{"formula": "Cs4RbNaSb2", "sg": "P-6m2", "xc": "r2SCAN+rVV10 shifted to the HSE06 gap", "theoretical onset above band gap [eV]": 0.57, "onset of direct absorption at 10 per μm [eV]": 1.54, "direct absorption at 589 nm [per μm]": 25, "efficiency of an ideal solar cell 0.5 μm thick by direct absorption [%]": 13.4}
{"formula": "NaFeNbS3", "sg": "P21/m", "xc": "r2SCAN + SOC", "magnetic anisotropy constant [MJ/m³]": 0.070, "magnetic anisotropy energy [meV per magnetic atom]": 0.025}
{"formula": "Y2CoPtSi4", "sg": "Amm2", "xc": "r2SCAN", "interband ε2 (0.5 eV)": 53, "interband ε2 (0.75 eV)": 33, "interband ε2 (1 eV)": 24, "interband ε2 (1.25 eV)": 18, "interband ε2 (1.5 eV)": 16, "interband ε2 (2 eV)": 12}
{"formula": "Hf2Nb2Au", "sg": "I4/mmm", "xc": "r2SCAN", "elastic constant (C11) [GPa]": 234, "elastic constant (C12) [GPa]": 114, "elastic constant (C13) [GPa]": 121, "elastic constant (C33) [GPa]": 199, "elastic constant (C44) [GPa]": 57.6, "elastic constant (C66) [GPa]": 59.1}
{"formula": "RbAlW2O8", "sg": "P-3m1", "xc": "r2SCAN shifted to the HSE06 gap", "refractive index at long wavelengths": 1.76, "electronic permittivity": 3.09, "refractive index at 589 nm": 1.79, "birefringence at long wavelengths": 0.043, "birefringence at 589 nm": 0.045, "Abbe number": 40}
{"formula": "C12H17FN2O3", "sg": "P-1", "xc": "r2SCAN+rVV10", "hole mass (at 28° from the normal to the bc plane) [m_e]": 4.4, "hole mass (along [110]) [m_e]": 7.0}
{"formula": "Sc2ZrSe", "sg": "Cmcm", "xc": "r2SCAN", "elastic constant (C44) [GPa]": 50.3, "elastic constant (C55) [GPa]": 82.3, "elastic constant (C66) [GPa]": 58.6}
{"formula": "MgV3(SO4)6", "sg": "P1", "xc": "r2SCAN+U", "volume [Å³ per atom]": 12.8}
{"formula": "La2Pd6Au", "sg": "P-3m1", "xc": "r2SCAN", "states at Fermi level with spin-orbit coupling [per eV per atom]": 0.25}
{"formula": "AgFe2Br6Cl2", "sg": "P-1", "xc": "HSE06", "theoretical band gap [eV]": 1.06}
{"formula": "Mg8AuZn2", "sg": "Immm", "xc": "r2SCAN", "reflectance (450 nm) [%]": 79, "reflectance (550 nm) [%]": 79, "reflectance (633 nm) [%]": 77, "reflectance (650 nm) [%]": 76}
{"formula": "KCdMnCl6", "sg": "C2/c", "xc": "r2SCAN+U+rVV10", "magnetisation [T]": 0.19}